Simulation summary

Formula, Case, Functional, Remark, Result
near-interface oxygen vacancy in a-HfO₂/a-In₃GaZn₂O₈, "0.5 Å deep in a-In₃GaZn₂O₈, measured from interface 2", DFT-r2SCAN, one site in one model; one charge is only metastable; the defect moves or rebonds away from this site; a lower structure may be missing; the same calculation in HSE06 missed its lab check, transition level above valence band of amorphous In3GaZn2O8 (+2/0) 2.27 eV
near-interface oxygen vacancy in a-Al₂O₃/a-In₃GaZn₂O₈, "5.2 Å deep in a-Al₂O₃, measured from interface 1", TASK, one site in one model; one charge is only metastable; the same calculation in HSE06 missed its lab check, transition level above valence band of amorphous In3GaZn2O8 (+1/0) 2.61 eV